trigonal InGaAs₂ [P3m1, #156] was studied in r2SCAN, where its volume equals 25.6 Å³ per atom.